Within HSE06-D3(BJ)//r2SCAN+rVV10, the etch step (*Ge)SiH(OH)2 + HF(g) → *GeH + SiHF(OH)2(g) (HF breaking the last Si-Ge back bond) on Ge(111), with one H on each top Ge atom (1.25 nm² cell) (remark: its k-points omit Γ, so the gap may be too wide) is found to have a calculated gap between the highest occupied and lowest unoccupied levels of the thin slab before reaction, including surface states of 1.82 eV, a vacuum-aligned HOMO level of the starting slab of -5.21 eV, a slab conduction band minimum (CBM) including surface states, relative to vacuum, before reaction of -3.40 eV, a calculated Eg of the thin slab at the TS, surface states included of 1.82 eV, a calculated electronic band gap of the thin slab model at the end of the step, including surface states, with any evolved gas removed of 1.82 eV and a slab HOMO energy vs. vacuum after reaction, with any gas-phase product removed of -4.88 eV.